1. orthorhombic Fe5PtPdNi in Imma, No. 74: GAM electronic density of states near the Fermi level (within about 0.4 eV) 0.866 states/eV per atom, spin polarization ratio near the Fermi energy -68.64 %, largest on-site spin moment 2.924 Bohr magnetons
2. hexagonal NaLaNiCuAs2 in P-6m2, No. 187, +0.8% biaxial strain in the (0001) plane: GGA-PBEsol electronic density of states near the Fermi level (within about 0.4 eV) 0.545 states/eV per atom, E_strained − E_unstrained 1.608 meV/atom, mean in-plane stress (negative in compression) 1.568 GPa